Computed values

Calculations on Co2AgPd (P2/m) with EAM (force field) yield a CoAg–CoPd mixing energy (R-3m endmembers as reference) of 22.29 meV/atom.